First-principles data

We ran optB88-vdW//rev-vdW-DF2 on the elementary step AlH(CH₃)₂Cl* + TiCl₃* → Ti(CH₃)Cl₃* + AlH(CH₃)Cl* on the Al-terminated (110) surface of γ-TiAl (remark: the same calculation in rev-vdW-DF2 missed its lab check; a bond is so stretched that an adsorbate may be little more than its pieces) and found that its barrier height from the separately adsorbed reactants is 0.56 eV.

When the reaction Al-O + NH3 → Al-NH2 + H-O of one molecule with one Al-O bond in Al₂O₃ (amorphous) (at the transition state for one representative 1.82 Å Al–O bond, attacked Al coordinated by 5 O, leaving O by 3 Al at 118° and 132° to that bond) is calculated with r²SCAN+rVV10 (remark: a learned potential made the glass; other bonds change too; the attacked bond doesn't fully break), the net charge on the attacked Al by Bader partitioning is 2.49 e, the leaving O Bader charge is -1.55 e, the Bader charge on the N atom of the molecule is -1.53 e and the Bader effective charge of the H atom that undergoes transfer is 0.58 e.

We ran harmonic transition-state theory on RPBE//rev-vdW-DF2 on the reaction Al(CH3)2Cl* + TiF4* → Al(CH3)2ClF* + TiF3* on Al-terminated Al3Ti(110) (remark: an adsorbate has partly split; only an estimate, as no saddle converged) and found that its log10 of the forward rate constant in s⁻¹ at 200 °C, per site at unit coverages is 0.4, its log10 of the forward rate constant in s⁻¹ at 300 °C, per site at unit coverages is 2.4 and its log10 of the forward rate constant in s⁻¹ at 400 °C, per site at unit coverages is 3.8.

We ran HSE on a defect pair of a Ge substitutional and a N substitutional in silicon (Si) (lowest-energy configuration for each charge state) and found that its defect level E(0/-1) − E_v, hydrostatic strain with ΔV/V₀ = -1.5% is 0.840 eV, its defect level E(0/-1) − E_v, hydrostatic strain with ΔV/V₀ = +1.5% is 0.891 eV, its thermodynamic transition level 0/-1 above the valence band edge for -2% biaxial strain on (001), in the most stable defect orientation is 0.690 eV, its thermodynamic transition level 0/-1 above the valence band edge for +2% biaxial strain on (001), in the most stable defect orientation is 0.722 eV, its (0/-1) charge transition level above the VBM at -1% strain under uniaxial stress along [110], most favorable defect orientation is 0.764 eV and its (0/-1) charge transition level above the VBM at +1% strain under uniaxial stress along [110], most favorable defect orientation is 0.816 eV.